First-principles data

formula & case & functional & remark & result \\
\hline
dimer-reconstructed Si(100)-(2×1) surface with each dimer atom capped by one F & etch step F2(g) → F (on a further Si) + F (on its neighbour Ge and a further Si), with the surface's Ge-Si parted (the first reaction of F2 near the Si-Ge dimer bond of (*Ge)2(*GeF)SiF; Ge in place of three of the site's Si neighbours), surface unit cell of 1.18 nm² & transition-state theory on rev-vdW-DF2//r2SCAN+rVV10 & r2SCAN+rVV10 missed its lab check on barriers; another bond may react more easily & log10 of the rate of crossing the barrier in s⁻¹ (from the gas at 1 Torr, per free site, 25 °C) 3.9; log10 of the rate of crossing the barrier in s⁻¹ (from the gas at 1 Torr, per free site, 250 °C) 3.6; log10 of the rate of crossing the barrier in s⁻¹ (from the gas at 1 Torr, per free site, 600 °C) 3.7 \\
hydroxylated (101) face of α-cristobalite (SiO$_2$) bearing 4.9 Q³ silanols per nm² & etch step (*O)3ZrF + H2O(g) → (*O)2ZrF(OH)···*OH (H2O adding across the Zr-O back bond; Zr in place of the reacting Si atom), 1.63 nm² supercell & transition-state theory on RPBE//r2SCAN+rVV10 & r2SCAN+rVV10 missed its lab check on barriers & log10 of the rate of crossing the barrier in s⁻¹ (from the gas at 1 Torr, per free site, 250 °C) -0.8; log10 of the rate of crossing the barrier in s⁻¹ (from the gas at 1 Torr, per free site, 600 °C) 0.5; log10 of the rate constant of crossing the barrier in s⁻¹ (from the adsorbed state, 25 °C) 1.3; log10 of the rate constant of crossing the barrier in s⁻¹ (from the adsorbed state, 250 °C) 6.3; log10 of the rate constant of crossing the barrier in s⁻¹ (from the adsorbed state, 600 °C) 9.0 \\